DFT results

β-AgI in P63mc; MACE-MPA-0+D3(BJ) (machine-learned potential); lowest zone-center optical phonon frequency (negative if imaginary): 15.90 cm⁻¹
Al5As4InP2 in Pmm2; PET-OMat-S (machine-learned potential); lowest zone-center optical phonon frequency (negative if imaginary): 51.69 cm⁻¹
NiSe in P42/mmc; PET-OMAD-S (machine-learned potential); lowest zone-center optical phonon frequency (negative if imaginary): 132.7 cm⁻¹
Ag4NaSn2 in R-3m; SevenNet-0 (machine-learned potential); lowest zone-center optical phonon frequency (negative if imaginary): 28.83 cm⁻¹
cubic CsF3Pb in Pm-3m, +1.5% biaxial strain in the (001) plane; PBE (remark: doubtful); lowest zone-center optical phonon frequency (negative if imaginary): -31.40 cm⁻¹
rock-salt INa, +1.2% biaxial strain in the (001) plane; PBEsol; lowest zone-center optical phonon frequency (negative if imaginary): 106.3 cm⁻¹; one-third of the trace of the high-frequency dielectric tensor: 3.450; zero-frequency electronic refractive index (directional average): 1.857; birefringence Δn (ne − no): 0.000 [experiment: unstrained INa (Fm-3m): refractive index = 1.7745 (at 589 nm, 298 K); unstrained INa (rocksalt, Fm-3m): electronic permittivity = 2.98 (long-wavelength electronic)]
ordered Ga0.75In0.25Sb in R3m; MACE-MPA-0 (machine-learned potential); lowest zone-center optical phonon frequency (negative if imaginary): 33.91 cm⁻¹
AgMo in P21/m; EAM (force field) (remark: doubtful); lowest zone-center optical phonon frequency (negative if imaginary): 74.43 cm⁻¹
NaYbSe2 in R-3m; PBEsol; lowest zone-center optical phonon frequency (negative if imaginary): 109.8 cm⁻¹; one-third of the trace of the high-frequency dielectric tensor: 6.193; zero-frequency electronic refractive index (directional average): 2.489; birefringence Δn (ne − no): -0.362
GeSn5N8 in R-3m; PET-OMat-S (machine-learned potential); lowest zone-center optical phonon frequency (negative if imaginary): 102.3 cm⁻¹
AgCl6Cs2Sc in P4/mmm; PBEsol; lowest zone-center optical phonon frequency (negative if imaginary): 35.67 cm⁻¹
ordered Cd0.875Hg0.125Se in P3m1; PET-OMat-S (machine-learned potential); lowest zone-center optical phonon frequency (negative if imaginary): 16.33 cm⁻¹
wurtzite InP in P63mc; LDA; lowest zone-center optical phonon frequency (negative if imaginary): 51.65 cm⁻¹
rutile O2Sn; PBE; lowest zone-center optical phonon frequency (negative if imaginary): 80.22 cm⁻¹
cubic BaO3Sn; PBE; lowest zone-center optical phonon frequency (negative if imaginary): 119.3 cm⁻¹
trigonal Se in P3221, -2.4% biaxial strain in the (0001) plane; PBE+D3(BJ); lowest zone-center optical phonon frequency (negative if imaginary): 130.9 cm⁻¹